Computed values

crystal & symmetry & case & theory & ΔE$_{sub}$ [eV] \\
\hline
Ti8Al & I4/mmm & Hf substituting for Ti (next to 2 Al and 10 Ti), 1 in 24 & DFT-r2SCAN & 0.19 \\